Simulation summary

| Formula | Space group | Case | Method | Remark | Result |
|---|---|---|---|---|---|
| Fe3Sn | Pm-3m | (221) surface | r²SCAN | - | γ$_{surf}$ 1.53 J/m2 |
| Pd5Zn2In2 | P4/mmm | spin-orbit: if heavy | r²SCAN | - | 300 K resistivity of 8-nm-wide square nanowires from r2SCAN, corrected for spin-orbit interaction where applicable 17.0 μΩ cm |
| CdGa$_{2}$SnP$_{4}$ | I$\bar{4}$2m, #121 | - | HSE06+D3 | - | heat of formation -0.29 eV atom⁻¹ |
| CrTi$_{2}$V$_{2}$O$_{8}$ | P1, #1 | - | r²SCAN+U | - | min ω$_{opt}$(Γ) 91 1/cm |
| ZnCoS$_{2}$ | P$\bar{4}$m2, #115 | - | Boltzmann equation in r²SCAN+rVV10 | without scattering by spins | ratio of κ$_{L}$ in the most conductive direction to that in the least conductive at 300 K (Boltzmann transport, r²SCAN) 1.13; κ$_{lat}$ along the lowest-conductivity axis (T = 300 K, BTE, r²SCAN) 32.87 W/m·K; average lattice thermal conductivity at 300 K (r2SCAN+rVV10) 35.7 W/m·K |
| VAsO$_{3}$ | R$\bar{3}$, #148 | temperature: 300 | Boltzmann equation in r²SCAN+rVV10 | - | average frequency-normalised phonon broadening at 300 K from r2SCAN including dispersion interactions 1.0 %; coherence fraction κ$_{C}$/(κ$_{P}$ + κ$_{C}$) at 300 K from r2SCAN BTE calculations 0.58 % |
| Ca2Sn3O8 | R-3m | temperature: 300 | Boltzmann equation in PET-MAD, on a structure that the potential relaxed and DFT didn't | - | orientationally averaged κ$_{ph}$ at T = 300 K from the BTE with MLIP force constants 15.09 W/m·K; lattice thermal conductivity along the most conductive direction at 300 K from the Boltzmann transport equation with a machine-learned potential 17.63 W/m·K; lattice thermal conductivity along the least conductive direction at 300 K (BTE, machine-learned potential) 9.99 W/m·K; κ$_{L}$ anisotropy (max/min) at 300 K from the phonon BTE with an ML potential 1.76; κ$_{L}$,avg (300 K, isotopically pure, BTE, MLIP) 15.56 W/m·K; MLIP-BTE average phonon linewidth normalized by frequency at 300 K 1.02 % |
| Mn2IrGa | F-43m | - | OFR2 | - | maximum magnetic moment on an individual atom 3.09 μ_B; magnetic polarization J 0.46 T; magnitude of the spin polarization at the Fermi level 99 % |